DFT (r2SCAN) gives cubic TiTaCr4 [F-43m, No. 216] a lattice parameter a of 6.856 Å, a crystallographic density Dx of 9.004 g/cc, a mean nearest-neighbor separation of 2.563 Å, a minimum first-shell distance around Ti of 2.842 Å and a first-shell Ti bond distance (max.) of 2.969 Å. hybrid DFT (HSE06) gives tetragonal BaCaIn2Al2Te8 [P422, No. 89] ((001) in-plane biaxial strain of -1%) a calculated lowest direct bandgap of 1.695 eV. SevenNet-l3i5 (machine-learned potential) predicts that rhombohedral Y6SbO12 [R-3, No. 148] has a heat of formation of -3.11 eV per atom. DFT (r2SCAN) predicts that rhombohedral RbYIn2Br6 [R3, No. 146] (remark: without LO-TO splitting) has an ω_max(Γ) of 179 cm^-1. DFT (PBEsol) predicts that Nb2VS3 [R32] has an incompressibility of 193 GPa. WC gives tetragonal K2SeCl4 [I4/mmm, No. 139] (remark: without LO-TO splitting) an ω_max(Γ) of 264 cm^-1. MACE-MPA-0 (machine-learned potential) gives tetragonal HfCu [P4/nmm, No. 129] a lowest zone-center optical phonon frequency (negative if imaginary) of 100.9 cm^-1. PET-MAD-S 1.6 (machine-learned potential) predicts that tetragonal Cs4In4PoTe3 [I4mm, No. 107] has a volume per atom of 44.1 A^3/atom. mBEEF predicts that rhombohedral caesium hexachloroantimonate (CsSbCl6) [R-3, No. 148] (under biaxial strain of +2.4% in the (0001) plane, other dimensions fixed) has a calculated energy band gap of 2.48 eV. SevenNet-0 (machine-learned potential) gives tetragonal NiAu2Zn3 [P4/mmm, No. 123] a volume per atom of 14.8 A^3/atom. DFT (PBEsol) gives orthorhombic Sr3Ga2SnSi [Imm2, No. 44] (+0.75% shear, axes [001] and [100]) a lowest zone-center optical phonon frequency (negative if imaginary) of 57.25 cm^-1. DFT (r2SCAN) gives rhombohedral LaOH [R-3m, No. 166] (using the AcOH cell parameters) a mean nearest-neighbor separation of 2.479 Å and an average distance from the La site to its 8 nearest neighbors of 2.593 Å. PET-OMAD-S (machine-learned potential) predicts that cubic Mg2LaAg [F-43m, No. 216] has a heat of formation of -0.13 eV per atom. MS1 gives orthorhombic RuIr5 [Cmmm, No. 65] ((001) in-plane biaxial strain of +2%) an electronic DOS in a window of about ±0.2 eV centered on the Fermi energy of 0.872 states/eV per atom. hybrid DFT (HSE06) predicts that monoclinic strontium acetylide (SrC2) [C2/m, No. 12] (using the CaC2 cell parameters) has a calculated energy band gap of 3.20 eV. DFT (PBEsol) predicts that cubic MgScCuSn [F-43m, No. 216] has an incompressibility of 75 GPa.